Ti2Ir2Au [P4/mbm] | DFT-r2SCAN | magnitude of the Ir quadrupole coupling constant: 63.0 MHz | highest-frequency Ir NQR line: 33.1 MHz | electric field gradient V_zz at Au: 17.6 ×10²¹ V/m² | η_Q(Au): 0.00 | magnitude of the Au quadrupole coupling constant: 233 MHz | highest-frequency Au NQR line: 116 MHz